Calculated properties

| compound | symmetry | case | functional | remark | result |
|---|---|---|---|---|---|
| tin (Sn) | Imma, no. 74 | -4.5% biaxial strain in (001), no Poisson relaxation | DFT (PBEsol) | - | average nearest-neighbor distance ⟨dNN⟩ 2.874 Å; minimum first-shell coordination distance d_min of Sn 2.874 Å; longest Sn bond length in the first coordination shell 3.374 Å |
| 2H delafossite copper gallium oxide | - | +1.6% biaxial strain in (0001), no Poisson relaxation | DFT (PBE) | - | average nearest-neighbor distance ⟨dNN⟩ 1.921 Å; minimum first-shell coordination distance d_min of Ga 2.041 Å; longest Ga bond length in the first coordination shell 2.041 Å |
| Bi2 Cu1 Sn1 | Pm, no. 6 | in the In2CuSn lattice | DFT (PBEsol) | - | average nearest-neighbor distance ⟨dNN⟩ 2.890 Å; average distance from the Bi site to its first coordination shell 3.265 Å |
| Ga4 S1 Se3 | P3m1, no. 156 | - | PBE+D3(BJ) | - | average nearest-neighbor distance ⟨dNN⟩ 2.436 Å; cell parameter a 3.725 Å; cell parameter along the c axis 15.81 Å; average distance from the Ga site to its 4 nearest neighbors 2.443 Å |
| Ge2 S1 Te1 | Pm, no. 6 | +1.6% biaxial strain in (001), no Poisson relaxation | DFT (PBE) | - | average nearest-neighbor distance ⟨dNN⟩ 2.568 Å; minimum first-shell coordination distance d_min of Ge 2.432 Å; longest Ge bond length in the first coordination shell 2.558 Å |
| LiSbS2 | C2/c | - | DFT (PBEsol) | doubtful | average nearest-neighbor distance ⟨dNN⟩ 2.606 Å; minimum first-shell coordination distance d_min of Sb 2.586 Å; longest Sb bond length in the first coordination shell 2.791 Å |
| α-bismuth ferrite | - | uniaxially strained by +2% along [0001], zero transverse strain | DFT (PBEsol) | - | average nearest-neighbor distance ⟨dNN⟩ 2.011 Å; minimum first-shell coordination distance d_min of O 1.939 Å; longest O bond length in the first coordination shell 2.458 Å |
| 24R-silicon carbide | R3m, no. 160 | shear strain of +4.5% between the [1-100] and [0001] directions | DFT (PBE) | - | average nearest-neighbor distance ⟨dNN⟩ 1.885 Å; minimum first-shell coordination distance d_min of C 1.881 Å; longest C bond length in the first coordination shell 1.915 Å |
| Al1 Ga1 O3 | R3c, no. 161 | +2.4% biaxial strain in (0001), no Poisson relaxation | DFT (PBEsol) | - | average nearest-neighbor distance ⟨dNN⟩ 1.920 Å; minimum first-shell coordination distance d_min of O 1.913 Å; longest O bond length in the first coordination shell 2.124 Å |
| silica (SiO2) | Ima2, no. 46 | shear strain of +3% between the [001] and [100] directions | DFT (PBE) | - | average nearest-neighbor distance ⟨dNN⟩ 1.631 Å; minimum first-shell coordination distance d_min of Si 1.625 Å; longest Si bond length in the first coordination shell 1.642 Å |
| SrTiO3 | Pm-3m | on the lattice of SrZrO3 | DFT (PBEsol) | - | average nearest-neighbor distance ⟨dNN⟩ 2.238 Å; average distance from the Ti site to its 6 nearest neighbors 2.067 Å |
| Al1 Ga2 O6 Sc1 | R3, no. 146 | in the ScIn2AlO6 lattice | DFT (PBEsol) | - | average nearest-neighbor distance ⟨dNN⟩ 2.003 Å; average distance from the Ga site to its 6 nearest neighbors 2.113 Å |
| O4 Sb1 Sc1 | Cmmm, no. 65 | shear strain of +3.6% between the [001] and [010] directions | DFT (PBE) | - | average nearest-neighbor distance ⟨dNN⟩ 2.015 Å; minimum first-shell coordination distance d_min of O 1.976 Å; longest O bond length in the first coordination shell 2.181 Å |
| Mg8S7Se | P3m1 | +1% uniaxial strain along [1-100], other dimensions held | DFT (PBE) | - | average nearest-neighbor distance ⟨dNN⟩ 2.477 Å; minimum first-shell coordination distance d_min of Mg 2.466 Å; longest Mg bond length in the first coordination shell 2.602 Å |
| Li7TaO6 | R3 | on the lattice of Li7BiO6 | DFT (PBEsol) | - | average nearest-neighbor distance ⟨dNN⟩ 1.959 Å; average distance from the Ta site to its 6 nearest neighbors 2.025 Å |
| Mo4 Se1 Te7 | Pm, no. 6 | +3% biaxial strain in (001), no Poisson relaxation | rev-vdW-DF2 | - | average nearest-neighbor distance ⟨dNN⟩ 2.707 Å; minimum first-shell coordination distance d_min of Mo 2.577 Å; longest Mo bond length in the first coordination shell 2.771 Å |